Calculated properties

C2 In1 Nb4 Sb1 (P-6m2) was studied in r²SCAN, where its ρ × λ (worst axis) equals 38.2 ×10⁻¹⁶ Ω m².
Within r²SCAN, Ca1 Mg1 Zn1 (P2₁/c) is found to have a ρ × λ (worst axis) of 24.4 ×10⁻¹⁶ Ω m².
LaRh2Cu4 (I4/mmm) was studied in r²SCAN, where its ρ × λ (worst axis) equals 20.6 ×10⁻¹⁶ Ω m² and its current spin polarization equals 6 %.
Within r²SCAN, ScAgGa (Imm2) is found to have a ρ × λ (worst axis) of 25.0 ×10⁻¹⁶ Ω m².
Co12 P7 Tm2 (P-6) was studied in r²SCAN, where its ρ × λ (worst axis) equals 71.3 ×10⁻¹⁶ Ω m² and its current spin polarization equals 39 %.
Within r²SCAN, ScTiN (Pnma) is found to have a ρ × λ (worst axis) of 176 ×10⁻¹⁶ Ω m².
Within r2SCAN+rVV10, Ag2 Ni1 Sr8 (C2/m) is found to have a ρ × λ (worst axis) of 58.0 ×10⁻¹⁶ Ω m² and a current spin polarization of -39 %.
Within r²SCAN, C1 Se1 Te2 Y4 (P2/m) is found to have a ρ × λ (worst axis) of 50.5 ×10⁻¹⁶ Ω m².
Co3 Ge2 In1 (P6/mmm) was studied in r²SCAN, where its ρ × λ (worst axis) equals 31.4 ×10⁻¹⁶ Ω m².
Within r²SCAN, Nb2RhPt (P4/mmm) is found to have a ρ × λ (worst axis) of 7.07 ×10⁻¹⁶ Ω m².
Mn1 Sb1 Te1 (P2₁/c) was studied in r2SCAN+rVV10, where its ρ × λ (worst axis) equals 67.8 ×10⁻¹⁶ Ω m² and its current spin polarization equals 99 %.
Within r²SCAN, Yb2Pd3Ge5 (Ibam) is found to have a ρ × λ (worst axis) of 24.6 ×10⁻¹⁶ Ω m².
Nb4 Ta1 Zr1 (C2/m) was studied in r²SCAN, where its ρ × λ (worst axis) equals 8.35 ×10⁻¹⁶ Ω m².
Within r²SCAN, Ba2Mg4InGa3 (P-4m2) is found to have a ρ × λ (worst axis) of 22.6 ×10⁻¹⁶ Ω m².
Within r²SCAN, Ca1 Sn6 Sr1 (P-6m2) is found to have a ρ × λ (worst axis) of 25.9 ×10⁻¹⁶ Ω m².
Al2 La3 Sn4 (C2/m) was studied in r²SCAN, where its ρ × λ (worst axis) equals 29.6 ×10⁻¹⁶ Ω m².
Al2 Dy3 (P4₂/mnm) was studied in r²SCAN, where its ρ × λ (worst axis) equals 59.9 ×10⁻¹⁶ Ω m².
Ag1 Mg5 (R32) was studied in r²SCAN, where its ρ × λ (worst axis) equals 16.5 ×10⁻¹⁶ Ω m².
Ba2LaAl2As4 (C2/m) was studied in r2SCAN+rVV10, where its ρ × λ (worst axis) equals 85.5 ×10⁻¹⁶ Ω m².
Within r²SCAN, Cu2 Ga2 Pt2 Zn1 (C2/m) is found to have a ρ × λ (worst axis) of 22.1 ×10⁻¹⁶ Ω m².
Within r2SCAN+rVV10, Bi4 Pd3 Pt1 Sr2 (P-4m2) is found to have a ρ × λ (worst axis) of 68.2 ×10⁻¹⁶ Ω m².
Within r²SCAN, Au4 Ho1 (I4/m) is found to have a ρ × λ (worst axis) of 17.7 ×10⁻¹⁶ Ω m².
Ni1 Pb2 S5 U1 (Cmc2₁) was studied in r²SCAN, where its ρ × λ (worst axis) equals 573 ×10⁻¹⁶ Ω m² and its current spin polarization equals 100 %.
Within r²SCAN, As4 Pd6 Sr1 (P-6m2) is found to have a ρ × λ (worst axis) of 18.7 ×10⁻¹⁶ Ω m².